Calculated properties

| compound | system | functional | remark | result |
|---|---|---|---|---|
| SiO2 on Si(001) (model 3) | Si dangling bond (backed by three Si, a centre of the Pb family) with P in place of the Si (charge 0; 0.8 Å into the Si from the interface; nearest its centre are P at 0.0 Å, Si at 2.2 Å and Si at 2.3 Å) in a stack | PBEsol on HSE06 geometries | atoms' shifts narrowly missed their lab check; one small model of the interface | initial-state O 1s binding-energy shift caused by the defect (one atom 4.0 Å from the defect's centre) 0.00 eV; initial-state O 1s binding-energy shift caused by the defect (one atom 4.1 Å from the defect's centre) -0.04 eV; initial-state Si 2p binding-energy shift caused by the defect (one atom 4.1 Å from the defect's centre) 0.02 eV |
| amorphous HfO2 on amorphous SiO2 | O vacancy (charge -1; spin moment 1 μB; 3.1 Å into the amorphous SiO2 from the interface; nearest its centre are Si at 1.5 Å, Si at 1.6 Å and O at 2.2 Å) in a stack | PBEsol on HSE06 geometries | atoms' shifts narrowly missed their lab check; one small model of the interface | initial-state O 1s binding-energy shift caused by the defect (one atom 3.4 Å from the defect's centre) -0.27 eV; initial-state O 1s binding-energy shift caused by the defect (one atom 3.5 Å from the defect's centre) -0.41 eV; initial-state O 1s binding-energy shift caused by the defect (one atom 3.6 Å from the defect's centre, the lower in value of 2 sorts there) -0.42 eV; initial-state O 1s binding-energy shift caused by the defect (one atom 3.6 Å from the defect's centre, the higher in value of 2 sorts there) -0.20 eV; initial-state Si 2p binding-energy shift caused by the defect (one atom 3.6 Å from the defect's centre) -0.48 eV |